First-principles data

At the DFT (r2SCAN) level, an In atom (neighbours O at 2.06, 2.14, 2.26, 2.27, 2.32 and 2.40 Å; nearest metal In at 3.19 Å; 5.8 Å from the defect) at an O vacancy holding one H (charge 0; as H on metal; the missing O was bonded to 4 In; nearest metals In at 2.4 Å, In at 2.5 Å, In at 2.5 Å, In at 2.5 Å and In at 2.6 Å) in amorphous In2O3 (remark: not checked against measurements; a learned potential made the glass; it may ionize in a larger cell; this method's Ga and In couplings were 30 to 70% too small in two measured radicals; the isotropic part lacks core polarization; this form is never the stable one in HSE06) shows an isotropic ¹¹⁵In hyperfine coupling of 102 MHz, a principal ¹¹⁵In hyperfine value (smallest in size) of 99.0 MHz, a principal ¹¹⁵In hyperfine value (middle in size) of 100 MHz and a principal ¹¹⁵In hyperfine value (largest in size) of 106 MHz.
According to DFT (r2SCAN), an In atom (neighbours O at 2.03, 2.08, 2.09 and 2.13 Å; nearest metal Zn at 3.26 Å; 5.42 Å from the defect) at an O vacancy holding one H (charge 0; as H on metal; the missing O was bonded to 2 In, 1 Ga and 1 Zn; nearest metals In at 1.9 Å, In at 2.5 Å, Zn at 2.6 Å, Ga at 2.9 Å and Zn at 3.4 Å) in reduced-density amorphous InGaZnO4 (ρ = 4.75 g cm⁻³) (remark: not checked against measurements; a learned potential made the glass; it may ionize in a larger cell; this method's Ga and In couplings were 30 to 70% too small in two measured radicals; the isotropic part lacks core polarization; this form is never the stable one in HSE06) has an isotropic ¹¹⁵In hyperfine coupling of 176 MHz, a principal ¹¹⁵In hyperfine value (smallest in size) of 175 MHz, a principal ¹¹⁵In hyperfine value (middle in size) of 175 MHz and a principal ¹¹⁵In hyperfine value (largest in size) of 177 MHz.
At the DFT (r2SCAN) level, an In atom (neighbours O at 2.05, 2.12, 2.12 and 2.14 Å; nearest metal Ga at 2.97 Å; 1.92 Å from the defect) at an O vacancy with one H 3.2 Å away (charge 0; as H on metal; the missing O was bonded to 2 Ga and 1 Zn; the metals nearest to the vacant site are Ga at 1.8 Å, In at 1.9 Å, Zn at 1.9 Å, Ga at 3.2 Å and Ga at 3.3 Å) in amorphous In-Ga-Zn-O (In:Ga:Zn = 2:1:1) (remark: not checked against measurements; a learned potential made the glass; this method's Ga and In couplings were 30 to 70% too small in two measured radicals; the isotropic part lacks core polarization; this form is never the stable one in HSE06) shows an isotropic ¹¹⁵In hyperfine coupling of 717 MHz, a principal ¹¹⁵In hyperfine value (smallest in size) of 671 MHz, a principal ¹¹⁵In hyperfine value (middle in size) of 680 MHz and a principal ¹¹⁵In hyperfine value (largest in size) of 800 MHz.
At the DFT (r2SCAN) level, an In atom (neighbours O at 2.07, 2.09, 2.16, 2.20 and 2.38 Å; nearest metal Ga at 3.03 Å; 4.32 Å from the defect) at an O vacancy holding one H (charge 0; as H on metal; the missing O was bonded to 1 In and 2 Ga; nearest metals Ga at 1.7 Å, Ga at 2.1 Å, In at 3.0 Å, Ga at 3.2 Å and Ga at 3.3 Å) in amorphous In-Ga-Zn-O (In:Ga:Zn = 1:4:1) (remark: not checked against measurements; a learned potential made the glass; it may ionize in a larger cell; this method's Ga and In couplings were 30 to 70% too small in two measured radicals; the isotropic part lacks core polarization; this form is never the stable one in HSE06) shows an isotropic ¹¹⁵In hyperfine coupling of 125 MHz, a principal ¹¹⁵In hyperfine value (smallest in size) of 122 MHz, a principal ¹¹⁵In hyperfine value (middle in size) of 124 MHz and a principal ¹¹⁵In hyperfine value (largest in size) of 127 MHz.
According to HSE06 on r2SCAN geometries, an In atom (neighbours O at 2.01, 2.05, 2.09 and 2.09 Å; nearest metal In at 3.27 Å; 6.77 Å from the defect) at an O vacancy holding one H (charge 0; as H on metal; the missing O was bonded to 2 In and 1 Ga; nearest metals Ga at 2.1 Å, In at 2.4 Å, In at 2.8 Å, In at 3.2 Å and In at 3.5 Å) in amorphous In-Ga-Zn oxide (In:Ga:Zn = 10:1:1) (remark: not checked against measurements; a learned potential made the glass; it may ionize in a larger cell; this method's Ga and In couplings were 30 to 70% too small in two measured radicals; the isotropic part lacks core polarization; this form is never the stable one in HSE06) has an isotropic ¹¹⁵In hyperfine coupling of 159 MHz, a principal ¹¹⁵In hyperfine value (smallest in size) of 154 MHz, a principal ¹¹⁵In hyperfine value (middle in size) of 154 MHz and a principal ¹¹⁵In hyperfine value (largest in size) of 168 MHz.